{"formula": "AlSb (aluminum antimonide)", "experimental value": "band gap 1.6 eV (zincblende, 0 K)", "xc": "r2SCAN meta-GGA", "computed band-gap energy [eV]": 1.48}